Computed values

Task: estimate the r2SCAN meta-GGA result for IrPdGe2 [Pmn21].
Answer: lattice constant a 3.638 Å, lattice constant b 5.566 Å and lattice constant c 6.235 Å